r2SCAN+rVV10 gives the band of the rock of PH2 bonded to Si (one mode per cell) at the reacting site after the step PH3(g) → PH2* + H* (at the two atoms of one dimer (bare Si and bare Ge)) on silicon (001) (clean, 2x1 reconstruction) (2.4 nm² cell) (remark: not checked against measurements; this method's intensities are noisy on Si and Ge, and weak ones by twofold or more; the product may have lower forms) an IR intensity per cell with the field normal to the surface of 1.8 km/mol. rev-vdW-DF2 predicts that an adlayer of atomic Si on Si-terminated hexagonal MoSi2(10-11) (1.07 nm² cell) has a Φ(θ = 0.9 nm⁻²) of 5.06 eV, a mean net charge per adsorbate from Bader analysis, coverage 0.9 per nm² of -0.01 e, a Φ(θ = 3.7 nm⁻²) of 5.00 eV, a mean net charge per adsorbate from Bader analysis, coverage 3.7 per nm² of 0.03 e, a Φ(θ = 5.6 nm⁻²) of 4.85 eV and a mean net charge per adsorbate from Bader analysis, coverage 5.6 per nm² of 0.02 e. HSE06 on r2SCAN geometries predicts that a Ga atom (neighbours O at 1.81, 1.82 and 1.83 Å; nearest metal Ga at 2.75 Å; 1.76 Å from the defect) at an O vacancy (charge +1; the missing O was bonded to 2 Ga and 1 Zn; nearest metals Ga at 1.8 Å, Ga at 1.8 Å, Zn at 2.7 Å, Ga at 3.5 Å and Zn at 3.5 Å) in amorphous In-Ga-Zn oxide (In:Ga:Zn = 2:3:1) (remark: not checked against measurements; a learned potential made the glass; this method's Ga and In couplings were 30 to 70% too small in two measured radicals; the isotropic part lacks core polarization; this form is never the stable one in HSE06) has a Ga-69 isotropic HFCC of 645 MHz, a smallest-magnitude principal component of the ⁶⁹Ga HFC tensor of 587 MHz, a principal ⁶⁹Ga HFCC (middle in magnitude) of 592 MHz and a principal ⁶⁹Ga HFCC (largest in magnitude) of 754 MHz. r2SCAN predicts that the H interstitial next to C on the O site in ferroelectric orthorhombic HfO2 (in its lowest form at each charge) (remark: its two charges lie on unlike sites or axes; not checked against measurements) has a (-/+) transition level above the valence band of 2.11 eV, a pressure coefficient of the energy separation from the VBM up to the (+1/-1) level of 3 meV/GPa and a d[E_C − ε(+1/-1)]/dP of 8 meV/GPa. RPBE ΔSCF on r2SCAN+rVV10 geometries predicts that a C atom (bonded to 3 H and C) of intact adsorbed EtSH on adsorbate-free Ir(111) (coverage 0.98 per nm²) (remark: not checked against measurements) has a core-level C 1s binding-energy shift (relative to C bonded to 3 H and C in gaseous EtSH, after adding the adsorbate-free surface's work function) of -0.97 eV. ωB97M-V//r2SCAN+rVV10 predicts that the reaction O-H* + SiMe3(NMe2) → O-SiMe3* + HNMe2 (first ligand exchange) on hydroxylated α-Al2O3(0001) surface (15.3 bridging OH nm⁻²) (1.37 nm² cell) (remark: not checked against measurements; includes a rearrangement after desorption; the by-product is still bonded) has a desorption energy of the volatile product of -1.75 eV. PBEsol ΔSCF on r2SCAN+rVV10 geometries predicts that a C atom (bonded to H, 2 C and Co; one of 5 alike) of intact adsorbed CoCp(CO)2 on InGaZnO4 (amorphous, bare surface) (coverage 0.86 per nm²) (remark: its lab check passed, but had no case like this; one small patch, and a learned potential made the glass; a bond of the surface opens) has a C 1s binding energy (referenced to the vacuum level of the adsorbate-free surface, calibrated to one measured line) of 290.85 eV. harmonic transition-state theory on optB88-vdW//rev-vdW-DF2 predicts that dissociation of adsorbed cyclo[C(CHCH2)CHCHCHCH] into cyclo[C(CHCH)CHCHCHCH]* and H* on Mo(110) (remark: the same calculation in rev-vdW-DF2 missed its lab check on barriers) has a log10 of the forward rate constant in s⁻¹ at 200 °C of 5.9, a log10 of the forward rate constant in s⁻¹ at 300 °C of 7.1, a log10 of the forward rate constant in s⁻¹ at 400 °C of 8.0 and a log10 of the site-normalized backward rate constant in s⁻¹ at unit coverages, 300 °C of 3.1. LAK on r2SCAN geometries gives an O atom (bonded to 1 In and 2 Ga; 3.09 Å from the defect) at an O vacancy holding two H (charge +2; as one H on metal and a hydroxyl; the missing O was bonded to 1 In, 2 Ga and 1 Zn; nearest metals Zn at 1.8 Å, In at 2.0 Å, Ga at 2.4 Å, Ga at 2.8 Å and Ga at 3.2 Å) in amorphous indium gallium zinc oxide with an atomic ratio of In:Ga:Zn = 1:2:1 (remark: such values missed their lab check; a learned potential made the glass; includes a lasting rearrangement of the glass) a nuclear quadrupole coupling constant C_Q of ¹⁷O of 5.20 MHz. RPBE on rescaled r2SCAN geometries predicts that a free-standing 1.36 nm thick (110) film of WSi2 (space group I4/mmm) (6 atomic layers, 300 K, current along [1-1-1]) (remark: not checked against measurements) has a ballistic conductance per unit width for a Fermi level shift of -0.2 eV of 8.60 G₀/nm, a ballistic conductance per unit width for a Fermi level shift of -0.1 eV of 8.33 G₀/nm, a ballistic conductance per unit width for a Fermi level shift of +0.1 eV of 6.41 G₀/nm and a ballistic conductance per unit width for a Fermi level shift of +0.2 eV of 6.67 G₀/nm. B2GP-PLYP-D3(BJ)//ωB97X-D3(BJ) gives gaseous GeH2(NMe2) (name: (dimethylamido)dihydridogermanium) (remark: not checked against measurements) a vertical ionization energy of 7.11 eV, an adiabatic ionization energy of 6.36 eV, an E(neutral) − E(anion) with both at the neutral equilibrium geometry of 0.68 eV, an EA_ad of 1.44 eV and a vertical electron detachment energy of the anion of 2.31 eV. HSE06 + transition-state theory with a kT/h prefactor gives a Si dangling bond backed by two C and one N near the nitrided SiO2/4H-SiC(11-20) interface (0.6 Å into the 4H-SiC from interface 1, total charge 0, reaction: Si-F + H2O → Si-OH + HF) (remark: one path at one site in one model; an end point may not be fully relaxed; more than one step, with one saddle converged; the path dips below its start; the reactants have a lower arrangement; not checked against measurements) a log10 of the ZPE-corrected forward rate constant in s⁻¹ at 125 °C of -0.1 and a log10 of the ZPE-corrected forward rate constant in s⁻¹ at 400 °C of 5.4.